Relaxed structures from a DFT study of acetic acid adsorbed on β-Si3N4(0001) with 6.0 Cl and 6.0 NH per nm²

They can include metastable forms and reference structures, such as a clean host or a free molecule. Learned potentials proposed many of the starting structures, and made any amorphous part.

A slab (C2Cl9H31N60O2Si45), relaxed in r2SCAN+rVV10 with the first 60 atoms held:
149
Lattice="13.1581 0 0 -6.5791 11.3953 0 0 0 30" pbc="T T F"
H 10.907 0.976 5
H 6.859 1.361 5
H 1.971 1.461 5
H 4.328 4.775 5
H 0.28 5.159 5
H 8.55 5.26 5
H -2.251 8.573 5
H 6.859 8.957 5
H 1.971 9.058 5
H 4.546 1.866 5.36
H -0.657 2.727 5.36
H 9.268 3.005 5.359
H -2.033 5.664 5.36
H 5.922 6.525 5.36
H 2.689 6.803 5.359
H 4.546 9.463 5.36
H -0.657 10.323 5.36
H -3.89 10.602 5.359
N 8.772 0 6.197
Si 10.487 0.212 6.197
Si 7.731 1.379 6.197
Si 1.52 2.207 6.197
N -0.203 2.392 6.197
N 4.609 2.426 6.197
N 8.752 2.779 6.197
N 2.193 3.798 6.197
Si 3.908 4.011 6.197
Si 1.152 5.177 6.197
Si 8.099 6.006 6.197
N -1.97 6.225 6.197
N 6.376 6.191 6.197
N 2.173 6.577 6.197
N -4.386 7.597 6.197
Si -2.672 7.809 6.197
Si 7.731 8.975 6.197
Si 1.52 9.804 6.197
N -0.203 9.989 6.197
N 4.609 10.023 6.197
N -4.406 10.375 6.197
N 4.386 0 7.649
N 10.985 1.02 7.649
N 1.97 1.372 7.649
N 6.782 1.406 7.649
Si 5.059 1.591 7.649
Si -1.152 2.42 7.649
Si 9.251 3.586 7.649
N -2.193 3.799 7.649
N 4.406 4.818 7.649
N 0.203 5.205 7.649
N 8.549 5.171 7.649
Si -1.52 5.389 7.649
Si 5.427 6.218 7.649
Si 2.672 7.384 7.649
N 4.386 7.597 7.649
N -2.173 8.617 7.649
N 1.97 8.969 7.649
N 6.782 9.003 7.649
Si 5.059 9.188 7.649
Si -1.152 10.017 7.649
Si -3.908 11.183 7.649
N 8.773 0 9.105
Si 10.489 0.205 9.099
Si 7.737 1.384 9.097
Si 1.512 2.209 9.098
N -0.215 2.39 9.099
N 4.617 2.419 9.096
N 8.755 2.79 9.098
N 2.193 3.799 9.106
Si 3.91 4.004 9.098
Si 1.157 5.183 9.098
Si 8.091 6.008 9.099
N -1.961 6.216 9.098
N 6.364 6.186 9.098
N 2.177 6.588 9.098
N -4.387 7.597 9.104
Si -2.67 7.802 9.098
Si 7.735 8.981 9.1
Si 1.513 9.806 9.098
N -0.214 9.985 9.096
N 4.618 10.015 9.099
N -4.405 10.387 9.097
N 6.786 1.39 10.549
N -2.189 8.62 10.55
N 10.969 1.024 10.553
N 1.981 1.384 10.551
Si 5.07 1.583 10.552
Si -1.162 2.413 10.558
Si 9.247 3.598 10.558
N -2.194 3.8 10.648
N 4.392 4.821 10.552
N 0.209 5.191 10.553
N 8.557 5.182 10.553
Si -1.509 5.387 10.559
Si 5.42 6.212 10.56
Si 2.673 7.397 10.556
N 4.388 7.597 10.644
N 1.98 8.98 10.55
N 6.788 8.989 10.553
Si 5.072 9.185 10.56
Si -1.163 10.009 10.553
Si -3.91 11.194 10.555
N -2.194 11.394 10.639
N -0.143 2.395 11.923
N 4.573 2.469 11.917
N 8.72 2.725 11.922
N 6.433 6.195 11.929
N -1.998 6.279 11.925
N 2.154 6.523 11.924
N -0.146 9.996 11.917
N 4.573 10.072 11.926
N -4.431 10.323 11.921
Si 10.464 0.216 11.995
Si 7.734 1.357 11.991
Si 1.535 2.222 11.993
Si 3.886 4.008 11.988
Si 1.161 5.158 11.993
Si 8.113 6.024 11.996
Si -2.694 7.817 11.992
Si 7.736 8.957 11.999
Si 1.531 9.822 11.989
N 8.771 0.001 12.059
N 2.193 3.798 12.064
N -4.386 7.598 12.059
H 4.574 1.941 12.78
H -0.601 2.655 12.788
H 9.174 2.992 12.787
H -2.014 5.747 12.786
H 5.987 6.509 12.783
H 2.615 6.794 12.783
H 4.586 9.546 12.793
H -0.605 10.251 12.782
H -3.975 10.589 12.784
Cl 10.965 1.098 13.798
Cl 2.043 1.349 13.799
Cl 6.722 1.353 13.796
Cl 4.419 4.863 13.796
Cl 8.632 5.148 13.796
Cl 0.161 5.163 13.805
Cl -2.19 8.697 13.796
Cl 2.019 8.949 13.794
Cl 6.727 8.949 13.791
H 2.914 5.841 15.567
O 4.411 7.582 15.596
O 2.606 6.431 16.274
C 3.46 7.474 16.331
H 2.05 8.805 17.206
C 3.064 8.448 17.395
H 3.76 9.28 17.407
H 3.052 7.949 18.364

A slab (C2Cl9H31N60O2Si45), relaxed in r2SCAN+rVV10 with the first 60 atoms held:
149
Lattice="13.1581 0 0 -6.5791 11.3953 0 0 0 30" pbc="T T F"
H 10.907 0.976 5
H 6.859 1.361 5
H 1.971 1.461 5
H 4.328 4.775 5
H 0.28 5.159 5
H 8.55 5.26 5
H -2.251 8.573 5
H 6.859 8.957 5
H 1.971 9.058 5
H 4.546 1.866 5.36
H -0.657 2.727 5.36
H 9.268 3.005 5.359
H -2.033 5.664 5.36
H 5.922 6.525 5.36
H 2.689 6.803 5.359
H 4.546 9.463 5.36
H -0.657 10.323 5.36
H -3.89 10.602 5.359
N 8.772 0 6.197
Si 10.487 0.212 6.197
Si 7.731 1.379 6.197
Si 1.52 2.207 6.197
N -0.203 2.392 6.197
N 4.609 2.426 6.197
N 8.752 2.779 6.197
N 2.193 3.798 6.197
Si 3.908 4.011 6.197
Si 1.152 5.177 6.197
Si 8.099 6.006 6.197
N -1.97 6.225 6.197
N 6.376 6.191 6.197
N 2.173 6.577 6.197
N -4.386 7.597 6.197
Si -2.672 7.809 6.197
Si 7.731 8.975 6.197
Si 1.52 9.804 6.197
N -0.203 9.989 6.197
N 4.609 10.023 6.197
N -4.406 10.375 6.197
N 4.386 0 7.649
N 10.985 1.02 7.649
N 1.97 1.372 7.649
N 6.782 1.406 7.649
Si 5.059 1.591 7.649
Si -1.152 2.42 7.649
Si 9.251 3.586 7.649
N -2.193 3.799 7.649
N 4.406 4.818 7.649
N 0.203 5.205 7.649
N 8.549 5.171 7.649
Si -1.52 5.389 7.649
Si 5.427 6.218 7.649
Si 2.672 7.384 7.649
N 4.386 7.597 7.649
N -2.173 8.617 7.649
N 1.97 8.969 7.649
N 6.782 9.003 7.649
Si 5.059 9.188 7.649
Si -1.152 10.017 7.649
Si -3.908 11.183 7.649
N 8.772 0 9.104
Si 10.488 0.205 9.098
Si 7.735 1.384 9.1
Si 1.512 2.209 9.098
N -0.214 2.39 9.096
N 4.618 2.417 9.101
N 8.754 2.79 9.097
N 2.193 3.798 9.107
Si 3.91 4.002 9.098
Si 1.157 5.182 9.098
Si 8.091 6.008 9.098
N -1.961 6.218 9.097
N 6.364 6.186 9.098
N 2.177 6.587 9.098
N -4.386 7.597 9.105
Si -2.669 7.803 9.099
Si 7.737 8.981 9.098
Si 1.512 9.806 9.098
N -0.215 9.985 9.098
N 4.618 10.015 9.098
N -4.403 10.387 9.098
N 10.97 1.026 10.548
N 4.387 0 10.648
N 1.981 1.383 10.55
N 6.788 1.39 10.553
Si 5.072 1.587 10.564
Si -1.163 2.416 10.553
Si 9.248 3.596 10.556
N -2.195 3.801 10.642
N 4.388 4.824 10.55
N 0.207 5.187 10.55
N 8.559 5.181 10.551
Si -1.51 5.387 10.556
Si 5.419 6.212 10.557
Si 2.67 7.395 10.557
N 4.387 7.597 10.649
N -2.188 8.621 10.552
N 1.982 8.979 10.55
N 6.787 8.986 10.551
Si 5.071 9.185 10.557
Si -1.159 10.01 10.559
Si -3.908 11.194 10.557
N -0.147 2.404 11.916
N 4.579 2.478 11.932
N 8.728 2.723 11.92
N 6.437 6.191 11.923
N -1.999 6.277 11.923
N 2.143 6.521 11.921
N -0.14 9.989 11.924
N 4.582 10.079 11.921
N -4.432 10.319 11.921
Si 10.466 0.221 11.991
Si 7.737 1.357 11.999
Si 1.529 2.219 11.992
Si 3.883 4.013 11.986
Si 1.155 5.153 11.992
Si 8.117 6.02 11.993
Si -2.691 7.817 11.995
Si 7.738 8.953 11.991
Si 1.539 9.821 11.992
N 8.776 -0.001 12.056
N 2.192 3.795 12.069
N -4.385 7.596 12.061
H 4.606 1.969 12.809
H -0.606 2.651 12.783
H 9.178 2.993 12.785
H -2.007 5.746 12.785
H 5.99 6.497 12.778
H 2.588 6.797 12.786
H 4.578 9.551 12.785
H -0.592 10.277 12.783
H -3.962 10.574 12.781
Cl 10.971 1.099 13.795
Cl 2.008 1.331 13.787
Cl 6.729 1.354 13.79
Cl 4.391 4.915 13.791
Cl 8.627 5.145 13.796
Cl 0.154 5.152 13.804
Cl -2.191 8.697 13.796
Cl 2.054 8.944 13.795
Cl 6.724 8.946 13.796
H 3.089 3.689 15.517
O 4.431 1.864 15.842
O 2.884 3.385 16.417
C 3.651 2.303 16.653
H 2.374 1.337 18.044
C 3.392 1.73 18.011
H 4.1 0.933 18.215
H 3.46 2.509 18.77

A slab (C2Cl9H31N60O2Si45), relaxed in r2SCAN+rVV10 with the first 60 atoms held:
149
Lattice="13.1581 0 0 -6.5791 11.3953 0 0 0 30" pbc="T T F"
H 10.907 0.976 5
H 6.859 1.361 5
H 1.971 1.461 5
H 4.328 4.775 5
H 0.28 5.159 5
H 8.55 5.26 5
H -2.251 8.573 5
H 6.859 8.957 5
H 1.971 9.058 5
H 4.546 1.866 5.36
H -0.657 2.727 5.36
H 9.268 3.005 5.359
H -2.033 5.664 5.36
H 5.922 6.525 5.36
H 2.689 6.803 5.359
H 4.546 9.463 5.36
H -0.657 10.323 5.36
H -3.89 10.602 5.359
N 8.772 0 6.197
Si 10.487 0.212 6.197
Si 7.731 1.379 6.197
Si 1.52 2.207 6.197
N -0.203 2.392 6.197
N 4.609 2.426 6.197
N 8.752 2.779 6.197
N 2.193 3.798 6.197
Si 3.908 4.011 6.197
Si 1.152 5.177 6.197
Si 8.099 6.006 6.197
N -1.97 6.225 6.197
N 6.376 6.191 6.197
N 2.173 6.577 6.197
N -4.386 7.597 6.197
Si -2.672 7.809 6.197
Si 7.731 8.975 6.197
Si 1.52 9.804 6.197
N -0.203 9.989 6.197
N 4.609 10.023 6.197
N -4.406 10.375 6.197
N 4.386 0 7.649
N 10.985 1.02 7.649
N 1.97 1.372 7.649
N 6.782 1.406 7.649
Si 5.059 1.591 7.649
Si -1.152 2.42 7.649
Si 9.251 3.586 7.649
N -2.193 3.799 7.649
N 4.406 4.818 7.649
N 0.203 5.205 7.649
N 8.549 5.171 7.649
Si -1.52 5.389 7.649
Si 5.427 6.218 7.649
Si 2.672 7.384 7.649
N 4.386 7.597 7.649
N -2.173 8.617 7.649
N 1.97 8.969 7.649
N 6.782 9.003 7.649
Si 5.059 9.188 7.649
Si -1.152 10.017 7.649
Si -3.908 11.183 7.649
N 8.771 0 9.104
Si 10.488 0.205 9.098
Si 7.735 1.384 9.1
Si 1.512 2.209 9.098
N -0.214 2.389 9.096
N 4.618 2.418 9.099
N 8.754 2.79 9.097
N 2.193 3.798 9.105
Si 3.91 4.003 9.099
Si 1.158 5.183 9.098
Si 8.091 6.008 9.098
N -1.962 6.217 9.096
N 6.364 6.188 9.098
N 2.176 6.588 9.098
N -4.386 7.597 9.106
Si -2.669 7.802 9.097
Si 7.736 8.982 9.099
Si 1.511 9.806 9.099
N -0.215 9.984 9.098
N 4.618 10.015 9.098
N -4.403 10.387 9.098
N 10.969 1.024 10.55
N 0.207 5.188 10.549
N 4.388 0 10.645
N 1.98 1.383 10.55
N 6.787 1.393 10.553
Si 5.071 1.588 10.56
Si -1.163 2.412 10.553
Si 9.248 3.597 10.556
N 10.963 3.797 10.639
N 4.39 4.822 10.553
N 8.56 5.182 10.551
Si -1.51 5.381 10.552
Si 5.417 6.211 10.558
Si 2.668 7.397 10.558
N 4.385 7.598 10.648
N -2.187 8.619 10.552
N 1.979 8.981 10.553
N 6.788 8.989 10.553
Si 5.07 9.185 10.559
Si -1.159 10.01 10.56
Si -3.907 11.195 10.557
N -0.146 2.399 11.917
N 4.573 2.475 11.926
N 8.726 2.726 11.921
N 6.436 6.194 11.923
N -2.006 6.267 11.917
N 2.141 6.524 11.922
N -0.145 9.993 11.928
N 4.581 10.078 11.924
N -4.426 10.321 11.924
Si 10.464 0.22 11.992
Si 7.735 1.36 12
Si 1.531 2.225 11.989
Si 3.885 4.015 11.995
Si 1.155 5.155 11.991
Si 8.114 6.02 11.993
Si -2.693 7.806 11.987
Si 7.74 8.957 11.994
Si 1.534 9.822 11.995
N 8.773 0.001 12.059
N 2.191 3.799 12.059
N -4.386 7.597 12.064
H 4.586 1.949 12.793
H -0.605 2.654 12.782
H 9.183 2.991 12.784
H -2.005 5.74 12.78
H 5.978 6.456 12.787
H 2.595 6.79 12.787
H 4.567 9.546 12.786
H -0.592 10.303 12.784
H -3.964 10.591 12.784
Cl 10.969 1.1 13.796
Cl 6.725 1.349 13.791
Cl 2.019 1.351 13.793
Cl 4.386 4.896 13.798
Cl 8.622 5.148 13.799
Cl 0.142 5.152 13.796
Cl -2.158 8.664 13.793
Cl 2.053 8.946 13.796
Cl 6.739 8.96 13.805
H -3.664 9.605 15.563
O -2.163 11.34 15.642
O -4.009 10.208 16.242
C -3.156 11.251 16.323
H 1.971 1.216 17.068
C 2.965 0.856 17.336
H 3.665 1.685 17.377
H 2.882 0.381 18.314

A slab (C2Cl9H31N60O2Si45), relaxed in r2SCAN+rVV10 with the first 60 atoms held:
149
Lattice="13.1581 0 0 -6.5791 11.3953 0 0 0 30" pbc="T T F"
H 10.907 0.976 5
H 6.859 1.361 5
H 1.971 1.461 5
H 4.328 4.775 5
H 0.28 5.159 5
H 8.55 5.26 5
H -2.251 8.573 5
H 6.859 8.957 5
H 1.971 9.058 5
H 4.546 1.866 5.36
H -0.657 2.727 5.36
H 9.268 3.005 5.359
H -2.033 5.664 5.36
H 5.922 6.525 5.36
H 2.689 6.803 5.359
H 4.546 9.463 5.36
H -0.657 10.323 5.36
H -3.89 10.602 5.359
N 8.772 0 6.197
Si 10.487 0.212 6.197
Si 7.731 1.379 6.197
Si 1.52 2.207 6.197
N -0.203 2.392 6.197
N 4.609 2.426 6.197
N 8.752 2.779 6.197
N 2.193 3.798 6.197
Si 3.908 4.011 6.197
Si 1.152 5.177 6.197
Si 8.099 6.006 6.197
N -1.97 6.225 6.197
N 6.376 6.191 6.197
N 2.173 6.577 6.197
N -4.386 7.597 6.197
Si -2.672 7.809 6.197
Si 7.731 8.975 6.197
Si 1.52 9.804 6.197
N -0.203 9.989 6.197
N 4.609 10.023 6.197
N -4.406 10.375 6.197
N 4.386 0 7.649
N 10.985 1.02 7.649
N 1.97 1.372 7.649
N 6.782 1.406 7.649
Si 5.059 1.591 7.649
Si -1.152 2.42 7.649
Si 9.251 3.586 7.649
N -2.193 3.799 7.649
N 4.406 4.818 7.649
N 0.203 5.205 7.649
N 8.549 5.171 7.649
Si -1.52 5.389 7.649
Si 5.427 6.218 7.649
Si 2.672 7.384 7.649
N 4.386 7.597 7.649
N -2.173 8.617 7.649
N 1.97 8.969 7.649
N 6.782 9.003 7.649
Si 5.059 9.188 7.649
Si -1.152 10.017 7.649
Si -3.908 11.183 7.649
N 8.772 0 9.104
Si 10.489 0.206 9.099
Si 7.736 1.384 9.098
Si 1.511 2.209 9.098
N -0.215 2.389 9.099
N 4.617 2.418 9.098
N 8.755 2.79 9.098
N 2.192 3.798 9.105
Si 3.909 4.004 9.098
Si 1.156 5.183 9.098
Si 8.092 6.007 9.099
N -1.962 6.217 9.098
N 6.365 6.186 9.097
N 2.177 6.587 9.097
N -4.386 7.597 9.105
Si -2.669 7.802 9.098
Si 7.736 8.98 9.098
Si 1.513 9.806 9.098
N -0.215 9.986 9.098
N 4.618 10.016 9.097
N -4.404 10.387 9.098
N 1.983 8.98 10.549
N 4.386 0 10.649
N 10.969 1.024 10.552
N 1.981 1.384 10.55
N 6.786 1.39 10.551
Si 5.07 1.587 10.557
Si -1.161 2.412 10.561
Si 9.248 3.596 10.559
N -2.194 3.798 10.647
N 4.39 4.824 10.55
N 0.207 5.19 10.55
N 8.56 5.182 10.552
Si -1.51 5.386 10.558
Si 5.42 6.211 10.557
Si 2.672 7.395 10.555
N 4.388 7.597 10.644
N -2.191 8.622 10.551
N 6.786 8.987 10.55
Si 5.07 9.184 10.556
Si -1.161 10.009 10.557
Si -3.91 11.194 10.557
N -0.144 2.394 11.927
N 4.578 2.481 11.922
N 8.722 2.724 11.923
N 6.436 6.191 11.923
N -2.003 6.277 11.923
N 2.15 6.523 11.918
N -0.142 9.986 11.922
N 4.576 10.073 11.921
N -4.437 10.322 11.922
Si 10.465 0.217 11.994
Si 7.736 1.355 11.993
Si 1.535 2.225 11.99
Si 3.884 4.018 11.991
Si 1.155 5.16 11.994
Si 8.116 6.019 11.996
Si -2.694 7.816 11.993
Si 7.736 8.953 11.991
Si 1.537 9.818 11.99
N 2.192 3.8 12.061
N 8.771 7.597 12.061
N 2.192 11.393 12.058
H 4.58 1.953 12.785
H -0.595 2.667 12.793
H 9.185 2.983 12.786
H -2.007 5.747 12.786
H 5.98 6.459 12.785
H 2.599 6.792 12.784
H 4.571 9.541 12.782
H -0.598 10.253 12.785
H -3.968 10.575 12.783
Cl 10.965 1.098 13.79
Cl 2.05 1.345 13.792
Cl 6.721 1.347 13.796
Cl 4.386 4.892 13.801
Cl 8.627 5.146 13.796
Cl 0.147 5.159 13.789
Cl -2.194 8.698 13.796
Cl 2.047 8.944 13.796
Cl 6.723 8.95 13.798
O -0.847 2.968 15.957
H 2.081 3.472 16.032
H -0.275 0.816 16.412
C 0.196 2.628 16.459
O 0.477 1.335 16.737
C 1.331 3.531 16.824
H 0.977 4.555 16.895
H 1.801 3.211 17.752
